First-principles data

Crystal & Space group & Method & Result \\
\hline
Re$_2$O$_5$(SO$_4$)$_2$ & Pbcm & r²SCAN+rVV10 & formation energy -1.48 eV/atom \\
Fr2LiEuAt6 & Fm-3m & r²SCAN+rVV10 & electrons per atom (filled shells, Eu 5d) 1.7; band centre from the Fermi level (filled shells, Eu 5d) -2.82 eV; electrons per atom (filled shells, Eu 4f) 6.6; band centre from the Fermi level (filled shells, Eu 4f) -0.71 eV; electrons per atom (filled shells, At 6p) 5.4; band centre from the Fermi level (filled shells, At 6p) -1.29 eV \\
Zn2Sn & Imm2 & r²SCAN & formation energy 0.09 eV/atom \\
Ti$_4$RhPd$_3$ intermetallic & P4/mmm & r²SCAN & interband ε2 (0.5 eV) 106; interband ε2 (0.75 eV) 50; interband ε2 (1 eV) 36; interband ε2 (1.25 eV) 31; interband ε2 (1.5 eV) 24; interband ε2 (2 eV) 16 \\
Ag$_3$Bi$_2$GeTe$_6$ & C2/m & r²SCAN+rVV10 & field gradient Vzz (Bi) -3.92 ×10²¹ V/m²; field gradient's asymmetry (Bi) 0.36; quadrupole coupling size (Bi) 40.0 MHz; highest NQR line (Bi) 6.60 MHz; field gradient Vzz (Ge) 0.79 ×10²¹ V/m²; field gradient's asymmetry (Ge) 0.08 \\
Sr$_6$SbP$_2$Cl$_3$ & C2/m & r²SCAN+rVV10 & electrons per atom (filled shells, Cl 3p) 5.8; band centre from the valence band top (filled shells, Cl 3p) -5.52 eV \\
PdPtAu$_2$ intermetallic & R3m & r²SCAN & states at the Fermi level per eV per atom of its element (Pd 4d) 0.84; states at the Fermi level per eV per atom of its element (Pt 5d) 0.65; states at the Fermi level per eV per atom of its element (Au 5d) 0.087 \\
Ag5Au2Ge & Pbam & r²SCAN & reflectance (450 nm) 68 %; reflectance (550 nm) 74 %; reflectance (633 nm) 75 %; reflectance (650 nm) 76 % \\